Computed values

crystal  symmetry  functional  volume [Å³/atom]
Al3P2As  I-4m2, No. 119  PBEsol  21.2
Ti6SnTe2 (titanium tin telluride)  P-62m, No. 189  PET-OMat-S (machine-learned potential)  19.0
Pb5SnS4Se2  P-3m1, No. 164  HISS  26.9
Nb5Sn intermetallic  Cmmm, No. 65  PBEsol  18.0
KRb3Br4F4  Amm2, No. 38  PBEsol  25.6
MgLaRhSi2 (magnesium lanthanum rhodium silicide)  I-4m2, No. 119  MACE-MPA-0 (machine-learned potential)  19.0
Mg2PbSe3  C2/m  revTPSS  23.3
ThCr2Si2-type LaNi2As2  -  r²SCAN-L  17.5